Calculated properties

PdY2BaO5 (space group P4/mbm) / r²SCAN / electron band mass 3.90 mₑ
orthorhombic AlCsH4 / r²SCAN / electron band mass 1.10 mₑ
Sr3TeO4I2 (space group Amm2) / r²SCAN / electron band mass 0.98 mₑ
AcCe2Na3Te6 (space group C2/m) / r2SCAN+rVV10 / electron band mass 21.00 mₑ
VMn2O9 (space group P21) / r2SCAN+U+rVV10 / electron band mass 6.70 mₑ
PbCm2Br2 (space group P-3m1) / r2SCAN+rVV10 / electron band mass 0.40 mₑ
CuF2 (space group Pbca) / r²SCAN / electron band mass 8.10 mₑ
HgGeTeO6 (space group P312) / r²SCAN / electron band mass 0.23 mₑ
C6H18MnN4Se3Sn (space group P-1) / r2SCAN+rVV10 / electron band mass 1.70 mₑ
C5H6MnN2O6 (space group P21/c) / r2SCAN+U+rVV10 / electron band mass 15.00 mₑ
MnCo2Na2O6 (space group C2/m) / r2SCAN+U / electron band mass 2.60 mₑ
C6H6AgBF4N4 (space group Pc) / r2SCAN+rVV10 / electron band mass 2.80 mₑ